* CuLaO₂ (space group P6₃/mmc, no. 194): DFT (r2SCAN) unit-cell parameter a 3.843 Å, unit-cell parameter c 11.30 Å
* TiSiO4 (space group I41md): SCAN hole effective mass (harmonic mean over directions) 1.543 m0